First-principles data

PBEsol on r²SCAN+rVV10 geometries gives a free-standing Hf0.5Zr0.5O2 slab (parent phase: monoclinic P21/c, orientation: (-111), cation layers: 6) (Hf and Zr in alternate planes, with 2 H2O taken up on each face, doped with 2 Gd for Hf and 1 O vacancy per 44 Å² cell, dopants in the outermost cation layer at the face with the higher vacuum level before doping) (remark: not checked against measurements; sensitive to the arrangement of H) a vacuum-level step of the doped film minus that of the undoped film (each as the originally higher-level face minus the other) of -1.47 eV.
r²SCAN-D4//ωB97X-D3(BJ) predicts that the gas-phase protolysis MoH2(EtCp)2 + HI → MoH(EtCp)2I + H2 (remark: the same calculation in ωB97M-V missed its lab check on activation energies) has an enthalpy of activation at 298 K (singlet pathway, from separated reactants) of 63.8 kJ/mol.
r²SCAN+rVV10//rev-vdW-DF2 gives CH3OH on Ir(211) in the presence of preadsorbed EtCp (1.6 ligands/nm²) (1.82 nm² of surface per periodic cell) (remark: the same calculation in rev-vdW-DF2 missed its lab check on clean surfaces; the clean surface's cell may differ in width) a ΔE_ads relative to the clean surface (positive = weaker adsorption) of 0.17 eV.
TASK predicts that Si on C's site near the interface of nitrided SiO2 on the polar faces of 4H-SiC (3.1 Å into the 4H-SiC from interface 2, the C face, (000-1), of 4H-SiC against nitrided SiO2, at a site bonded to 4 Si) (remark: one site in one model; a metastable level in HSE06; includes a wider rearrangement of the stack; not converged with the cell's size; a broken-symmetry spin state; the same calculation in HSE06 missed its lab check) has a Fermi level above the 4H-SiC VBM at which charge states +3 and +2 have equal formation energy of 0.19 eV.
optB86b-vdW on r²SCAN geometries predicts that Ag diffusion via vacancies in IrAl in Pm-3m (Al-site substitutional–vacancy pair, vacancy also on the Al site) (remark: the same calculation in r2SCAN missed its lab check; may not be converged with the cell's size) has an activation energy for diffusion with a frozen-in vacancy concentration of 2.70 eV.
r²SCAN+rVV10 gives calcium and tantalum co-doped HfO2, monoclinic P21/c polymorph, 3.12% and 6.25% of cation sites respectively (fully relaxed, single Hf29Ta2CaO64 SQS) an average dynamical charge of Ta, Born (transverse) of 6.18 e, an average dynamical charge of Hf, Born (transverse) of 5.15 e, an average dynamical charge of Ca, Born (transverse) of 2.53 e and an average dynamical charge of O, Born (transverse) of -2.57 e.
PBEsol on HSE06 geometries gives Pt on Si's site next to Sb on Si's site in diamond cubic Si in Fd-3m (charge 0, spin 1/2, about Cs symmetry, nucleus: Si with 4 Si at 2.35 to 2.36 Å, 5.91 Å from the atom with the most spin, mean of 2 alike) (remark: the isotropic part lacks core polarization) an isotropic hyperfine interaction with the ²⁹Si nucleus of -25.3 MHz and an anisotropic ²⁹Si hyperfine constant b (A∥ = a + 2b) of -3.43 MHz.
r²SCAN ΔSCF on r²SCAN+rVV10 geometries predicts that a Cl atom (in Cl4Ta; bonded to Ta, and to Ta of the surface; one of 2 alike) of the adsorbed product of the step TaCl5 → TaCl4* + Cl* on bare Ta(110) (coverage 0.81 per nm²) (remark: not checked against measurements; the product may have lower forms) has a ΔE_B(Cl 2p3/2) + Φ(adsorbate-free surface), relative to the average over 5 Cl bonded to Ta in gaseous TaCl5 of -1.87 eV, an initial-state part of the Cl 2p3/2 shift (relative to Cl bonded to Ta in gaseous TaCl5, a mean over 5 such atoms, after adding the adsorbate-free surface's work function) of 0.52 eV and a final-state (screening) part of the Cl 2p3/2 shift (relative to Cl bonded to Ta in gaseous TaCl5, a mean over 5 such atoms, after adding the adsorbate-free surface's work function) of -2.39 eV.
r²SCAN ΔSCF on r²SCAN+rVV10 geometries gives an O atom (in C2H6GaO3; bonded to C and O) of the adsorbed product of the step O-GaMe2* + O3 → O-GaMe(OOOMe)* (earlier: GaMe3 binds at O-H and loses Me as CH4) on α-cristobalite SiO2(101) slab with single (Q3) silanols at a coverage of 4.9 nm⁻² (at a coverage of 0.61/nm²) (remark: not checked against measurements; the product may have lower forms) an O 1s binding energy shift relative to O bonded to O in gas-phase O3 of -2.76 eV, an initial-state component of the O 1s binding-energy shift with respect to O bonded to one other O in the free O3 molecule of -1.28 eV and a final-state relaxation contribution to the O 1s chemical shift referenced to O bonded to O in the free O3 molecule of -1.48 eV.
DFT (r2SCAN) gives a Ga atom (bonded to 4 O; 2.33 Å from the defect) at an O vacancy with two H 3.9 and 4.1 Å away (charge 0; as two H on metals; the missing O was bonded to 3 Ga; the metals nearest to the vacant site are Ga at 2.1 Å, Ga at 2.1 Å, Ga at 2.8 Å, Ga at 2.9 Å and Ga at 2.9 Å) in amorphous oxide of In and Ga in the atomic ratio 1:5 (remark: not checked against measurements; a learned potential made the glass; includes a lasting rearrangement of the glass; with the core hole its sign may differ) an initial-state gallium 1s core-electron binding energy minus its mean value in the film without defects of 0.04 eV and a Ga 1s binding energy shift in the initial-state approximation, relative to the same atom without the defect of 0.07 eV.
DFT (PBEsol) gives the band of the C-C stretch of CH3 bonded to C (mixed with the symmetric N-C stretch of CH bonded to two C and N; the 3rd highest in wavenumber of 3 such; one mode per cell) at the reacting site after the step SiH3(NiPr2) → SiH3* + NiPr2* on bare Mo(110) (1.1 nm² cell) (remark: the product may have lower forms) an average length of the stretching bonds of 1.523 angstrom.
PBEsol on r²SCAN+rVV10 geometries gives a short-circuited Al(110)/ZrO2(001)/Al(110) capacitor with a polar Pca2_1 film (8 cation planes thick, fcc Al strained to fit the film, abrupt single-domain model, polarization counted from cubic fluorite, polarized from bottom to top, with one O moved from the film's outermost layer into the electrode at the top interface, one per 80 Å², neutral cell) (remark: the same calculation in r2SCAN+rVV10 missed its lab check; the electrode is strained by up to 6.5%; an electrode reconstructed) an O transfer energy from the film into the electrode of 0.29 eV.